Formula, Space group, Method, Remark, ΔEf [eV/atom]
orthorhombic Be₂Cd₂SeTe₃, "Fmm2, no. 42", DFT (LDA), doubtful: it includes the strain energy of another functional's geometry, -0.36
rhombohedral Zr₂PdAl₃, "R3̄m, no. 166", MACE-MPA-0 (machine-learned potential), -, -0.70
ZrAgAu, I4mm, RPA@PBEsol, doubtful: it includes the strain energy of another functional's geometry, -0.37
orthorhombic Ti₂AuB₂, "Cmmm, no. 65", DFT-HSE06, -, -0.81